Computed values

formula	functional	remark	segregation energy from the energetically most favorable site in bulk iridium (negative if exothermic) [eV]
diffusion of thorium along the Σ3 (111)[1$\bar{1}$0] symmetrical tilt grain boundary in face-centered cubic iridium	DFT (r2SCAN)	this method missed its lab check	-0.21